When a WSSe homobilayer with atomic sequence Se-W-S-S-W-Se from the bottom, stacked midway between AbA BcB and AbA CaC (biaxial strain ε = +2%, site order: bottom to top, uppercase = anion) is calculated with rev-vdW-DF2 (remark: not checked against measurements; sensitive to the choice of valence shells), the relative energy with respect to AbA BcB stacking is 17.96 meV per unit cell and the interlayer gap Δz between the interfacial atomic planes is 3.098 angstrom.